First-principles data

ferroelectric LiNbO3 (R3c), Se on O's site by DD-RSH-CAM -> minimum Se–O interatomic distance in charge state +4 1.75 Å, off-centre displacement of the Se atom at charge +4 1.64 Å, minimum Se–O interatomic distance in charge state +2 1.80 Å, off-centre displacement of the Se atom at charge +2 0.76 Å, minimum Se–Li interatomic distance in charge state 0 2.28 Å, off-centre displacement of the Se atom at charge 0 0.44 Å